At the r2SCAN meta-GGA level, NiV2S4 in C2/m shows a mean-field transition temperature T_MF of 512 K.